| Formula | Case | Functional | Remark | Result |
|---|---|---|---|---|
| an N vacancy near the interface of Si3N4 on GaN(1-100) | 0.5 Å into the GaN from interface 2, at a site bonded to 3 Ga + 1 Si | HISS | one site in one model; a metastable level in HSE06; includes a wider rearrangement of the stack; not converged with the cell's size; the same calculation in HSE06 missed its lab check | defect transition level (+2/+1) above EV of GaN 1.13 eV |
| O vacancy with 2 N in place of 2 O beside it near the interface of SiO2 on the polar faces of GaN | 0.7 Å into the amorphous SiO2 from interface 1, the Ga face, (0001), of GaN against SiO2 | TASK | one site in one model; one charge is only metastable; involves a charge at which two N have bonded as N2 or its anion; the defect moves or rebonds away from this site; includes a wider rearrangement of the stack; the same calculation in HSE06 missed its lab check | defect transition level (+2/+1) above EV of GaN -0.11 eV |
| V_Ga(H)_2 defect near the interface of an Al2O3 overlayer on GaN(0001) | 3.4 Å into the GaN from interface 1, the Ga face, (0001), of GaN against Al2O3 | HISS | one site in one model; includes a wider rearrangement of the stack; the same calculation in HSE06 missed its lab check | defect transition level (+3/+2) above EV of GaN 1.32 eV; defect transition level (+2/-1) above EV of GaN 1.67 eV |